Calculations on hexagonal Hf₂Al [P6₃/mmc] with MS0 yield an electronic density of states near the Fermi level (within about 0.2 eV) of 0.796 states/eV per atom.
Calculations on Heusler ZrCu₂In with DFT (PBEsol) yield an electronic density of states near the Fermi level (within about 0.2 eV) of 0.331 states/eV per atom, a mean Fermi velocity ⟨v_F⟩ of 6.884 10⁵ m/s, a polycrystalline shear modulus in the Voigt-Reuss-Hill approximation of 55.75 GPa, a polycrystalline Young's modulus (Hill) of 146.7 GPa, a single-crystal elastic constant C11 of 177.0 GPa and a single-crystal elastic constant C12 of 110.5 GPa.